{"formula": "first transition state in the aqueous cleavage of the Al-N bond of [Al(OH)3-NH2]⁻ (a cluster model of AlN in an alkali) by F⁻", "case": "3 further explicit waters, etchant at 1 mol/L, a path on which the metal first binds the new group; at this point: Al-F forms", "xc": "ωB97M-V/SMD//B3LYP-D4", "remark": "continuum solvation is poor at so high a charge", "Al-N Wiberg bond order (bond to the leaving group)": 0.32, "intrinsic atomic orbital charge on the central Al [e]": 1.39, "intrinsic atomic orbital charge on the leaving N [e]": -0.79, "Al-F Wiberg bond order (forming bond)": 0.19}
{"formula": "intermediate in the aqueous cleavage of the Al-N bond of Al(OH)2(H2O)-NHAl(OH)2(H2O) (a cluster model of AlN) by HF with H3O⁺", "case": "3 further explicit waters, etchant at 1 mol/L, its parts already together, a path on which the metal first binds the new group; at this point: with the bond whole and a new group other than water on the metal", "xc": "ωB97M-V/SMD//B3LYP-D4", "Al-N Wiberg bond order (bond to the leaving group)": 0.42, "intrinsic atomic orbital charge on the central Al [e]": 1.50, "intrinsic atomic orbital charge on the leaving N [e]": -1.04, "Al-F Wiberg bond order (new bond)": 0.49}
{"formula": "first intermediate in the aqueous cleavage of the Al-N bond of Al(OH)2(H2O)-NHAl(OH)2(H2O) (a cluster model of AlN) by H2O2 (keeping its O-O bond)", "case": "3 further explicit waters, etchant at 1 mol/L, a path on which the metal first binds the new group; at this point: with the bond whole and a new group other than water on the metal", "xc": "ωB97M-V/SMD//B3LYP-D4", "Al-N Wiberg bond order (bond to the leaving group)": 0.46, "intrinsic atomic orbital charge on the central Al [e]": 1.48, "intrinsic atomic orbital charge on the leaving N [e]": -1.05}
{"formula": "the second transition state in the aqueous cleavage of the Al-N bond of Al(OH)2(H2O)-NHAl(OH)2(H2O) (a cluster model of AlN) by acetic acid", "case": "3 further explicit waters, etchant at 1 mol/L, a path on which the metal first binds the new group; at this point: Al-N breaks and H transfer", "xc": "ωB97M-V/SMD//B3LYP-D4", "Al-N Wiberg bond order (bond to the leaving group)": 0.11, "intrinsic atomic orbital charge on the central Al [e]": 1.49, "intrinsic atomic orbital charge on the leaving N [e]": -1.07}
{"formula": "the first transition state in the aqueous cleavage of the Al-N bond of Al(OH)2(H2O)-NHAl(OH)2(H2O) (a cluster model of AlN) by NH2OH (by its O)", "case": "3 further explicit waters, etchant at 1 mol/L, a path on which the metal first binds the new group; at this point: Al-O forms and H transfer", "xc": "ωB97M-V/SMD//B3LYP-D4", "Al-N Wiberg bond order (bond to the leaving group)": 0.42, "intrinsic atomic orbital charge on the central Al [e]": 1.45, "intrinsic atomic orbital charge on the leaving N [e]": -1.05, "Al-O Wiberg bond order (forming bond)": 0.29}